Computed values

| crystal | symmetry | case | functional | remark | electron effective mass [m_0] |
|---|---|---|---|---|---|
| Sn4S7Se | P3m1 | +3% uniaxial strain along [0001] | r2SCAN+D3(BJ) | - | 0.39 |
| cubic perovskite caesium lead bromide | - | +3% axial strain along [110] at fixed cross-section | LAK | doubtful: the result may have an error that comes from the set-up or the analysis | 0.28 |
| AuSbSSe | R3m | at a pressure of 4 GPa | PBEsol | doubtful: the gap is so narrow that the bands may be inverted | 0.23 |
| MgZn2S3 | Pmn21 | in the unit cell of MgCd2S3 | LDA | - | 0.17 |
| MgCd2Zn3O6 | P3m1 | - | PBE+D3(BJ) | doubtful: the gap is so narrow that the bands may be inverted | 0.12 |
| HfZr2TiO8 | Pm | - | GLLB-SC | - | 1.67 |
| SbSI (antimony sulphoiodide) | Pnma | - | LDA | - | 0.31 |
| Sr2HfZrO6 | Pmm2 | in the unit cell of Sr2HfTiO6 | PBEsol | - | 0.59 |
| PbFe2ZrO6 | R3 | - | PBE | doubtful: the k-points may have missed a band edge, or a crossing of bands | 7.62 |
| Zn4Ta2O9 | P-3c1 | biaxially strained by +2% in the (10-10) plane | LDA | - | 0.49 |
| brannerite-type zinc metavanadate | C2/m | uniaxial [010] strain of -1.2% | r²SCAN | doubtful | 1.63 |
| MgCd2S3 | Imm2 | in the unit cell of MgCd2Se3 | SCAN | - | 0.19 |
| CdZn5S3Se3 | Cm | biaxially strained by -1% in the (001) plane | PBE | - | 0.13 |
| CaSrTi2O6 | P4mm | - | PBE | doubtful | 0.66 |
| InGa2Al3P6 | Cm | uniaxial [001] strain of +1.6% | PBEsol+D3 | - | 0.33 |
| CdZn2In2O6 | R3m | +1.6% biaxial strain in the (11-20) plane, other dimensions held | PBEsol | - | 0.10 |
| Zr3HfO8 | Pmm2 | uniaxial [001] strain of +3% | PBEsol | - | 0.86 |
| GaAlAsSb | P3m1 | biaxially strained by -1% in the (0001) plane | PBE+D4 | - | 0.11 |
| KYSn2O6 | Amm2 | at 5 GPa | PBEsol | - | 0.25 |
| SnSiO4 | P21 | - | RPBE+D3 | - | 0.63 |
| Sc2AlBiO6 | R3 | - | PBE | - | 0.89 |
| ZrSiO4 | F-43m | at 5 GPa | PBE | - | 0.67 |
| rhombohedral chromic bromide | - | biaxially strained by -1.5% in the (0001) plane | r2SCAN+rVV10 | - | 1.77 |
| LiSrP | P-62m | - | PBEsol | - | 0.34 |
| GeSi5N8 | I-4 | +1% biaxial strain in the (110) plane | LDA | - | 0.67 |
| Sr4Cl5F3 | P-43m | - | PBEsol | - | 0.44 |
| Mo2Se3Te | P3m1 | - | PBE+D3(BJ) | - | 0.52 |
| MgSn2GeO4 | Cm | - | rev-vdW-DF2 | - | 0.45 |
| ScGaAl2N4 | Cm | - | MS2 | - | 0.27 |
| W2Mo2S7Se | P3m1 | biaxially strained by -1% in the (0001) plane | PBE+D3(BJ) | - | 0.53 |
| AlBN2 | P-6m2 | - | rev-vdW-DF2 | - | 0.78 |
| InScZnO4 | R3m | on the lattice of InGaZnO4 | r2SCAN+rVV10 | - | 0.30 |